Calculated properties

According to r2SCAN, V substituting for Pt (site 1 of 3) in Pt3Al (space group P4/mbm) (1 in 24) (remark: doubtful: the cell's symmetry or starting geometry may have kept it from a lower structure) has a near-Fermi-level density of states (DOS, window half-width ≈ 0.4 eV) of 0.522 states/eV per atom, a spin polarization near EF of 11.30 %, a cell spin magnetic moment of 0.996 Bohr magnetons and a maximum site-projected spin moment of 1.272 Bohr magnetons.
At the SOGGA level, a neutral vacant platinum site (next to 3 Ni, 5 Pd and 4 Pt) in Pt4Pd3Ni (space group C2/m) (32-atom cell) shows a near-Fermi-level density of states (DOS, window half-width ≈ 0.4 eV) of 1.543 states/eV per atom, a spin polarization near EF of -19.02 %, a cell spin magnetic moment of 8.033 Bohr magnetons and a maximum site-projected spin moment of 0.858 Bohr magnetons.